{"formula": "tetragonal Cs2GeBrCl4I", "sg": "I4mm", "xc": "PBEsol", "E_form [eV atom⁻¹]": -1.39}
{"formula": "V2Mo2Al3", "sg": "R-3m", "xc": "PBEsol", "volume per atom [A^3/atom]": 14.2}
{"formula": "monoclinic Ca3N2 (100) surface", "sg": "C2/m", "case": "19.4-Å-thick slab", "xc": "HSE06", "E_vac − E_CBM [eV]": 1.68}
{"formula": "cubic Ti2Co6B (111) surface", "sg": "Fm-3m", "case": "16.7-Å-thick slab", "xc": "PBEsol", "electron work function [eV]": 5.25}